Computed values

According to HSE06 on r²SCAN geometries, an O atom (bonded to 2 In and 1 Zn; 3.57 Å from the defect) at an O vacancy (charge 0; the missing O was bonded to 1 In, 1 Ga and 1 Zn; nearest metals In at 1.4 Å, Ga at 1.4 Å, Zn at 2.6 Å, Zn at 3.4 Å and Zn at 3.5 Å) in low-density amorphous structure of InGaZnO4 at 5.24 grams per cubic centimetre (remark: such values missed their lab check; a learned potential made the glass) has a ¹⁷O C_Q of 4.29 MHz.